{"compound": "monoclinic Ta5TiC6", "space_group": "C2/m", "system": "-1.2% biaxial strain in the (001) plane", "method": "GGA-PBEsol", "V/N [Å³/atom]": 11}